formula & symmetry & system & functional & remark & result \\
\hline
1T-HfS2 & P-3m1 & sheet, 5 layers & LDA & - & E$_{vac}$ − E$_{CBM}$ 5.55 eV \\
yttrium orthoniobate (1 0 0) & P2$_1$ & 5.1 Å thick film & PBE & doubtful: it includes the strain energy of another functional's geometry & surface energy σ 0.93 J/m^2 \\